{"compound": "NH2 adsorbate on a clean amorphous InGaZnO4 substrate", "system": "adsorbed without dissociation, 0.86/nm²", "method": "r2SCAN+rVV10", "remark": "the gap nearly closes, so it's sensitive to the cell and method; one small patch, and a learned potential made the glass", "shortest bond from adsorbate N to surface Zn [Å]": 1.99, "largest change in nitrogen-hydrogen bond length on adsorption [Å]": -0.011}
{"compound": "SiMe2(NMe2)2 adsorbed on fluorinated wurtzite ZnO(10-10), with 11.9 F per nm²", "system": "adsorbed without dissociation, 0.75/nm²", "method": "r2SCAN+rVV10", "remark": "the surface is metastable, as it has a lower form; a bond of the surface opens", "shortest bond from adsorbate N to surface Zn [Å]": 2.10, "largest change in silicon-nitrogen bond length on adsorption [Å]": 0.069, "largest change in carbon-nitrogen bond length on adsorption [Å]": 0.033, "largest change in silicon-carbon bond length on adsorption [Å]": -0.019}